According to r2SCAN+rVV10, K2NaBAs2 in C2/m has a formation energy of -0.47 eV/atom. According to r2SCAN+rVV10, Bi2GaS4Cl in C2/m has a formation energy of -0.67 eV/atom. According to r2SCAN+rVV10, Fr2LiNbS4 in P-1 has a formation energy of -1.44 eV/atom. At the r2SCAN+U+rVV10 level, MnSnVCl6 in P-31c shows a formation energy of -1.44 eV/atom. According to r2SCAN, BaLaAu2 in P21/m has a formation energy of -0.80 eV/atom. According to r2SCAN, Bi6OsO12 in R-3 has a formation energy of -1.25 eV/atom. According to r2SCAN+rVV10, GaIrSe3 in P21/m has a formation energy of -0.45 eV/atom. At the r2SCAN level, Ta4Co5 in I4/mmm shows a formation energy of -0.06 eV/atom.